Simulation summary

* B2CS (space group R3m, #160), P = 4.5 GPa: HSE06@PBE computed bandgap 1.86 eV
* HfSiC2 (space group P3m1, #156), at the lattice parameters of TiSiC2: r2SCAN computed bandgap 1.15 eV
* PdCa4O6 (space group R-3c, #167): HSE06@PBE computed bandgap 3.49 eV
* ilmenite-type manganese metastannate: HSE06 computed bandgap 2.14 eV
* Y3Si6N11 (space group P4bm): HSE06@PBE computed bandgap 4.46 eV
* Sn3TiO8 (space group Immm, #71): PBE computed bandgap 1.68 eV
* Ga2CdGeN4 (space group I-4, #82): HSE06@PBE computed bandgap 2.07 eV
* carbon (space group Fd-3m, #227), uniaxial strain ε = +4.5% along [001]: r2SCAN computed bandgap 3.62 eV; vs measured: unstrained C (diamond, Fd-3m): band gap 5.6 eV (300 K)